First-principles data

C$_\text{i}$–N$_\text{i}$ in 4H-silicon carbide (4H polytype, charge -1, C1 symmetry, local vibrational mode: the highest of 7, shared by the defect's N and C) was studied in r²SCAN, where its harmonic frequency equals 1316 cm^-1, its harmonic vibrational frequency with the defect's ¹⁴N replaced by ¹⁵N equals 1299 cm^-1 and its vibrational frequency in the harmonic approximation with the defect's C labelled as ¹³C rather than ¹²C equals 1305 cm^-1.
the gas-phase ion-pair formation e⁻ + SiMe3(vinyl) → SiMe3⁺ + C2H3⁻ + e⁻ was studied in CCSD(T)//ωB97X-D3(BJ) (remark: not checked against measurements), where its thermodynamic threshold energy at 0 K equals 9.89 eV.
a (02-21)-oriented Al$_3$Ni$_2$ surface (space group P-3m1, no. 164) (outer planes as cut: Al2/Al/Ni/Ni at depths of 0.0/0.1/0.8/0.9 Å, axes: 4.0 × 4.0 × 4.9 Å) was studied in r2SCAN+rVV10//rev-vdW-DF2 (remark: not checked against measurements), where its specific surface energy (at mid-range chemical potentials) equals 2.13 J/m2.
the gas-phase reaction HfCl4 + Si(NH2)4 → Hf(NH2)Cl3 + SiCl(NH2)3 (second reactant: a molecular model of an amino group; surface modeled: silicon nitride) was studied in ωB97X-D3(BJ), where its length of the first reactant's hafnium–chlorine bond undergoing reaction equals 2.31 Å, its Mayer bond order in reactant 1 of the Hf–Cl bond involved in the reaction equals 1.17, its Hirshfeld partial charge on the Hf atom of the first reactant equals 0.66 e, its length of the reacting Si–N bond in the second reactant equals 1.72 Å, its Mayer bond order (MBO) of the reactive Si–N bond in the second reactant equals 1.18 and its Hirshfeld atomic charge q(Si) in the second reactant equals 0.46 e.